Calculations on Dy<sub>2</sub>O<sub>2</sub>Te(103) contacted by Pt(110) with r2SCAN+rVV10 with HSE06 band edges (remark: this method failed a lab check: a barrier's change between two metals on one substrate; 4f levels left out) yield an electron barrier of 0.764 eV and a hole barrier of 0.903 eV.
Calculations on tetragonal ZrWSi (space group P4/nmm) with r²SCAN yield a density of 9.76 g/cm³, a cohesive energy of 6.69 eV/atom and a states at Fermi level of 0.591 per eV per atom.